First-principles data

We ran r²SCAN on ordered Ga0.6In0.4P0.8Sb0.2 in Cm and found that its calculated smallest direct gap is 1.048 eV.
We ran HLE16 on Al2S2Se in Imm2 and found that its calculated smallest direct gap is 2.450 eV.
We ran PBEsol+D3 on ordered Mg0.25Cd0.75O in P-43m and found that its calculated smallest direct gap is 0.445 eV.
When InNaS2 in R-3m (at the lattice parameters of NaInSe2) is calculated with GGA-PBEsol, the calculated smallest direct gap is 1.533 eV.